DFT results

formula	space group	method	result
orthorhombic CsOH	Pnma, orthorhombic	r²SCAN	a-axis hole effective mass 2.5 m_0; hole effective mass along the b axis 3.3 m_0; m*$_h$,∥c 26 m_0
monoclinic K$_2$CuSi$_4$O$_{10}$	P2$_1$/m, monoclinic	r2SCAN+U	total magnetic moment per atom 0.0 μB per atom
HfIrGe	P-62m	r²SCAN	interband part of Im ε(ω) at a photon energy of 3 eV 18; interband part of Im ε(ω) at a photon energy of 5 eV 11
monoclinic GdB$_3$O$_6$	C2/c, monoclinic	HSE	calculated smallest direct gap 7.53 eV
Mg2PtGa3	P63/mmc	r²SCAN	average interband dielectric loss factor ε″ over the 800–2500 nm band 30
NpNTe	P4/nmm	r2SCAN+rVV10	total DOS at the Fermi energy calculated with SOC 0.65 per eV per atom
Cs4PbGe3Cl12	Im-3m	r2SCAN+rVV10	calculated E$_{gap}$ 1.2 eV
hexagonal VCrB$_4$	P6/mmm, hexagonal	r²SCAN	worst-axis resistivity scaling figure of merit ρ$_0$ × λ 18.3 ×10⁻¹⁶ Ω m²